Simulation summary

Formula & Case & Functional & Remark & Magnetic moment within the F's atomic spheres (at 50.67 fs) [μB] \\
\hline
hydroxylated monoclinic HfO2(001), with 7.6 bridging OH per nm², then modified (added HF: 0.9 per nm²) & recoil ejection of F from the surface, kick along the outward normal to the F atom, which has 1 F-Hf bond to the surface and lies 0.08 Å below the highest atom, 1.06 nm² cell at 0 K, one trajectory after a recoil of 8.409 eV & r2SCAN molecular dynamics & the fragment may still share charge with the slab where its flight was stopped & 0.00 \\